Simulation summary

Sc2Co2In in Cmmm, #65 by r2SCAN meta-GGA -> mean Bader charge (Sc) 1.49 e, mean Bader charge (Co) -1.04 e, mean Bader charge (In) -0.90 e
C2H12Cl2N8O10Sr in P-1, #2 by r²SCAN+rVV10 -> hole mass (at 22° from [1−11]) 46 m_e